Calculations on triclinic ordered TiTa0.5Nb1.5 in P-1 with PET-OMAD-S (machine-learned potential) yield a volume of 17.1 Å³ per atom.